Computed values

| Formula | Space group | Theory | Computed band gap [eV] |
|---|---|---|---|
| Ba2AgO3Br | Cmcm | HSE06 | 1.1 |